First-principles data

crystal & space group & system & functional & uniaxial stress (tension positive) [GPa] \\
\hline
CoNiAgCu & Pmm2 & -1% uniaxial strain along [001] & r²SCAN & -1.648 \\